{"compound": "a free-standing (100) film of 6 cation layers cut from monoclinic (P21/c) Hf0.5Zr0.5O2", "system": "Hf and Zr in alternate planes, with 2 H2O taken up on each face per 27 Å² cell", "method": "HSE06 on r²SCAN+rVV10 geometries", "remark": "not checked against measurements; sensitive to the arrangement of H; the k-mesh can miss a band edge", "E_vac − E_VBM averaged over both surfaces [eV]": 7.53, "depth of the conduction band minimum below the vacuum level, averaged over both faces [eV]": 2.04, "calculated bandgap (counting any surface states) [eV]": 5.50}
{"compound": "a free-standing (100) film of 5 cation layers cut from rutile (P42/mnm) GeO2", "system": "bare", "method": "HSE06 on r²SCAN+rVV10 geometries", "remark": "this method missed its lab check; the k-mesh can miss a band edge", "IP (bulk VBM, average of both sides) [eV]": 9.58}
{"compound": "a free-standing (100) film of 6 cation layers cut from polar orthorhombic (Pca21) HfO2", "system": "polar axis c, 1×2 cell, bare, doped with 1 Ti for Hf per 51 Å² cell, dopants in the outermost cation layer", "method": "one-shot HSE06 on r²SCAN+rVV10 orbitals and geometries", "remark": "not checked against measurements; the k-mesh can miss a band edge", "ionisation potential of the dopant-side surface [eV]": 9.24, "IP (far surface) [eV]": 8.41, "surface electron affinity on the side of the slab closer to the dopants [eV]": 3.73, "electron affinity of the far surface [eV]": 2.90, "calculated bandgap (counting any surface states) [eV]": 5.51}
{"compound": "unsupported 6-cation-layer HfO₂ (001) slab cleaved from the monoclinic P21/c phase", "system": "clean surface, 1×2 supercell", "method": "r²SCAN+rVV10", "remark": "not checked against measurements; the k-mesh can miss a band edge", "E_vac − E_VBM averaged over both surfaces [eV]": 8.02, "depth of the conduction band minimum below the vacuum level, averaged over both faces [eV]": 3.37, "calculated bandgap (counting any surface states) [eV]": 4.65}
{"compound": "a free-standing (011) film of 8 cation layers cut from polar orthorhombic (Pca21) ZrO2", "system": "polar axis c, at -3% biaxial strain, with 1 × (OH⁻ added on the positive face and H⁺ added on the negative face) per 36 Å² cell", "method": "one-shot HSE06 on r²SCAN+rVV10 orbitals and geometries", "remark": "not checked against measurements; it may have no barrier to the lower form; sensitive to the arrangement of H; only metastable; the k-mesh can miss a band edge", "ionisation energy E_I on the P+ side [eV]": 7.49, "ionization energy (IE) at the face with negative polarization charge [eV]": 6.47, "depth of the conduction band minimum below the vacuum level of the positive polar face [eV]": 2.68, "P− surface electron affinity [eV]": 1.65, "calculated bandgap (counting any surface states) [eV]": 4.81}
{"compound": "freestanding ZrO₂ membrane with (100) faces and 6 cation layers, derived from the polar oIII polymorph (Pca2_1)", "system": "polar axis c, 1×2 cell, bare, doped with 1 Al for Zr and 1 interstitial H per 51 Å² cell, dopants in the outermost cation layer", "method": "r²SCAN+rVV10", "remark": "not checked against measurements; the doped film is only metastable; the k-mesh can miss a band edge", "ionisation potential of the dopant-side surface [eV]": 7.58, "IP (far surface) [eV]": 7.58, "surface electron affinity on the side of the slab closer to the dopants [eV]": 3.57, "electron affinity of the far surface [eV]": 3.57, "calculated bandgap (counting any surface states) [eV]": 4.01}
{"compound": "6-cation-layer free-standing (100) slab of C2/m θ-Al₂O₃", "system": "indexed on a 11.8 × 2.9 × 5.6 Å cell, 2×1 cell, with 1 × (O replaced by 2 F) on each face per 33 Å² cell", "method": "one-shot HSE06 on r²SCAN+rVV10 orbitals and geometries", "remark": "this method missed its lab check; the k-mesh can miss a band edge", "IP (bulk VBM, average of both sides) [eV]": 10.25}
{"compound": "(0001) slab in vacuum with 4 cation layers cleaved from bulk wurtzite ZnO (space group P6_3mc)", "system": "bare, faces named by its polarization as cut", "method": "HSE06 on r²SCAN+rVV10 geometries", "remark": "not checked against measurements; the film left that phase as it relaxed, and what it became depends on the search; the k-mesh can miss a band edge", "ionisation energy E_I on the P+ side [eV]": 6.09, "ionization energy (IE) at the face with negative polarization charge [eV]": 6.10, "depth of the conduction band minimum below the vacuum level of the positive polar face [eV]": 3.08, "P− surface electron affinity [eV]": 3.08, "calculated bandgap (counting any surface states) [eV]": 3.01}
{"compound": "isolated MgO(100) slab of 12 cation planes built from the B1 (Fm-3m) phase", "system": "unpassivated", "method": "one-shot HSE06 on r²SCAN+rVV10 orbitals and geometries", "remark": "this method missed its lab check; the k-mesh can miss a band edge", "IP (bulk VBM, average of both sides) [eV]": 6.22}
{"compound": "free-standing (110) film of 10 cation layers cut from zinc blende (F-43m) AlN", "system": "planes indexed in a 4.4 × 4.4 × 4.4 Å lattice, (2×2) surface mesh, loading of 3 H₂O/54 Å² on each face", "method": "r²SCAN+rVV10", "remark": "the same calculation in HSE06 missed its lab check; sensitive to the arrangement of H; the k-mesh can miss a band edge", "IP (bulk VBM, average of both sides) [eV]": 6.50}
{"compound": "a free-standing (101) film of 6 cation layers cut from tetragonal (P42/nmc) ZrO2", "system": "indexed on a 3.6 × 3.6 × 5.2 Å cell, 1×2 cell, bare, doped with 2 Y for Zr and 1 O vacancy per 91 Å² cell, dopants in the middle layers", "method": "r²SCAN+rVV10", "remark": "not checked against measurements; the k-mesh can miss a band edge", "ionization potential (IP) at the face with the higher vacuum level [eV]": 7.27, "E_vac − E_VBM at the surface with the lower E_vac [eV]": 7.05, "electron affinity (EA) at the higher-vacuum-level face [eV]": 2.90, "E_vac − E_CBM on the side where the vacuum level is lower [eV]": 2.69, "calculated bandgap (counting any surface states) [eV]": 4.37}
{"compound": "free-standing (11-20) film of 5 cation layers cut from hexagonal (P-3m1) La2O3", "system": "indices based on a 3.9 × 3.9 × 6.1 Å unit cell, bare surfaces", "method": "HSE06 on r²SCAN+rVV10 geometries", "remark": "this method missed its lab check; the k-mesh can miss a band edge", "IP (bulk VBM, average of both sides) [eV]": 4.96}
{"compound": "a free-standing (100) film of 6 cation layers cut from brookite (Pbca) TiO2", "system": "indexed on a 9.2 × 5.4 × 5.1 Å cell, with 1 HCl taken up on each face per 28 Å² cell", "method": "one-shot HSE06 on r²SCAN+rVV10 orbitals and geometries", "remark": "this method missed its lab check; sensitive to the arrangement of H; the k-mesh can miss a band edge", "IP (bulk VBM, average of both sides) [eV]": 9.18}
{"compound": "a free-standing (100) film of 6 cation layers cut from β (C2/m) Ga2O3", "system": "indexed on a 12.2 × 3.0 × 5.8 Å cell, 2×1 cell, with 4 H2O taken up on each face per 35 Å² cell", "method": "one-shot HSE06 on r²SCAN+rVV10 orbitals and geometries", "remark": "this method missed its lab check; some molecules are loosely bound and turn easily; sensitive to the arrangement of H; the k-mesh can miss a band edge", "IP (bulk VBM, average of both sides) [eV]": 7.56}
{"compound": "free-standing (100) film of 2 cation layers cut from body-centred tetragonal (P42/mnm) GaN", "system": "indices based on a 5.5 × 5.5 × 3.2 Å unit cell, bare surfaces", "method": "HSE06 on r²SCAN+rVV10 geometries", "remark": "not checked against measurements; the k-mesh can miss a band edge", "E_vac − E_VBM averaged over both surfaces [eV]": 6.18, "depth of the conduction band minimum below the vacuum level, averaged over both faces [eV]": 2.70, "calculated bandgap (counting any surface states) [eV]": 3.48}
{"compound": "freestanding HfO₂ membrane with (001) faces and 6 cation layers, derived from the polar oIII polymorph (Pca2_1)", "system": "polar axis c, 1×2 cell, with 2 × (OH⁻ added on the positive face and H⁺ added on the negative face), doped with 1 Si for Hf per 52 Å² cell, dopants in the middle layers", "method": "one-shot HSE06 on r²SCAN+rVV10 orbitals and geometries", "remark": "not checked against measurements; sensitive to the arrangement of H; the k-mesh can miss a band edge", "ionisation energy E_I on the P+ side [eV]": 7.76, "ionization energy (IE) at the face with negative polarization charge [eV]": 5.65, "depth of the conduction band minimum below the vacuum level of the positive polar face [eV]": 3.51, "P− surface electron affinity [eV]": 1.40, "calculated bandgap (counting any surface states) [eV]": 4.25}